Simulation summary

We ran r2SCAN+rVV10 on ReN2Cl3 (Cm) and found that its magnetic moment is 0.00 μB per atom.
We ran r2SCAN+U+V (U and V by linear response) on trigonal LiCoFeF$_{6}$ (#150) (element: Co) and found that its largest moment of an atom by r2SCAN+U+V is 4.09 μB.
We ran r2SCAN+U on NiAlO2 (R-3m) and found that its density is 4.98 g/cm³ and its states at Fermi level is 0.209 per eV per atom.
We ran hybrid DFT (HSE06) on tetragonal Sr$_{2}$GaNbO$_{6}$ (#87) and found that its formation energy is -2.79 eV per atom.
When hexagonal K$_{3}$As (#194) is calculated with DFT (r2SCAN), the electronic permittivity by r2SCAN is 6.21.
We ran DFT (r2SCAN) on triclinic Na$_{9}$Sr$_{3}$Ni$_{3}$MoF$_{24}$ (#1) and found that its density is 3.80 g/cm³, its energy above competing phases is 29 meV/atom and its cohesive energy is 4.45 eV/atom.
Experimentally, LiYF4 (I41/a) has a band gap of 10.48 eV and a density of 3.99 g/cm³ (scheelite, 300 K). When LiYF4 (I41/a) is calculated with hybrid DFT (HSE06), the calculated least direct gap is 10.29 eV, the density is 3.97 g/cm³ and the energy above competing phases is -31 meV/atom.
When MgGe2F6 (P21/c) is calculated with a learned potential, quasi-harmonic to first order, on a structure that the potential relaxed and DFT didn't, the mean linear thermal expansion at 300 K by a learned potential is 26.3 10⁻⁶/K, the mean Grüneisen parameter at 300 K by a learned potential is 0.52 and the thermal pressure coefficient at 300 K by a learned potential is 0.99 MPa/K.